First-principles data

We ran r²SCAN+rVV10 on monoclinic (P21/c) ZrO2 with Gd on 6.25% of the cation sites and compensating vacancies on 1.56% of the O sites (clamped to the polar phase's (001) plane at +1% biaxial strain, in its own lowest orientation, one quasi-random Zr30Gd2O63 cell) and found that its effective coordination number of Gd is 6.8, its mean bond length of Gd is 2.304 Å, its effective coordination number of Zr is 6.6, its mean bond length of Zr is 2.145 Å, its effective coordination number of O is 3.4 and its mean bond length of O is 2.151 Å.
When tetragonal (P42/nmc) Hf0.5Zr0.5O2 with Gd on 6.25% of the cation sites and compensating vacancies on 1.56% of the O sites (clamped to the polar phase's (001) plane at -2% biaxial strain, in its own lowest orientation, one quasi-random Hf15Zr15Gd2O63 cell) is calculated with r²SCAN+rVV10, the effective coordination number of Gd is 7.8, the mean bond length of Gd is 2.344 Å, the effective coordination number of Hf is 6.3, the mean bond length of Hf is 2.112 Å, the effective coordination number of Zr is 6.9 and the mean bond length of Zr is 2.156 Å.